rhombohedral indium(II) selenide, Mn interstitial defect / DD-RSH-CAM (remark: a lower state may be missing; less sure for a partly filled d or f shell; this method missed its lab check) / (2+/0) level relative to the valence band maximum 1.28 eV / (2+/0) level's depth below the conduction band minimum 0.17 eV
ordered AlSb₀.₅As₀.₅ (space group P4̄m2, No. 115), Br substituting for Sb, chemically ordered alloy / G₀W₀@r2SCAN + r2SCAN+rVV10 relaxation energies (remark: spin-orbit coupling matters here, and is left out; not converged with the cell's size; not checked against measurements) / (2+/0) level relative to the valence band maximum 0.86 eV
a-In-Zn-O (In:Zn = 1:3) containing an O_i defect, at a site where it sits at charge 0 as a peroxide ion, one O bonded to Zn at 1.94, 2.08 and 2.15 Å, the other O to Zn at 1.99, 2.14 and 2.29 Å / HSE06 (relaxed in HSE06) (remark: a learned potential made the glass; not checked against measurements, and a related check on crystals missed; one site in one model; includes a lasting rearrangement of the glass) / (0/2−) level relative to the valence band maximum 1.55 eV
MgZn3Se4 (space group P-43m), Ge on Se's site, an ordered alloy / hybrid DFT (HSE06) (remark: a charge may not be stable; the host's gap may be too narrow) / (−/2−) level relative to the valence band maximum 2.61 eV / (−/2−) level's depth below the conduction band minimum 0.03 eV
HfZrO4 (space group P21), interstitial Co, an ordered alloy / G₀W₀@r2SCAN + r2SCAN relaxation energies (remark: a lower state may be missing; less sure for a partly filled d or f shell; the host's gap may be too narrow; not converged with the cell's size; not checked against measurements) / (3+/2+) level relative to the valence band maximum 1.93 eV / (0/−) level relative to the valence band maximum 4.71 eV
rhombohedral Bi2Te3 (space group R-3m), Ta on Bi's site / G₀W₀@r2SCAN + r2SCAN+rVV10 relaxation energies (remark: spin-orbit coupling matters here, and is left out; less sure for a partly filled d or f shell; a charge may not be stable; not converged with the cell's size; not checked against measurements) / (2+/+) level relative to the valence band maximum 0.70 eV
interstitially incorporated Pd in amorphous Si₃N₄, mean of per-cell minimum-energy sites / PBEsol on r2SCAN geometries (remark: not checked against measurements; a learned potential made the glass; the guest binds to a flaw of the glass in some cells; charge or spin leaves the guest in some cells) / (0/−) level relative to the valence band maximum 2.09 eV
InN (indium mononitride), Ca substituting for In / r2SCAN with HSE06 band edges + a polaron self-interaction correction (remark: an unsure finite-size correction; may be too deep; this method missed its lab check) / (0/−) level relative to the valence band maximum 0.21 eV / (0/−) level's depth below the conduction band minimum 0.46 eV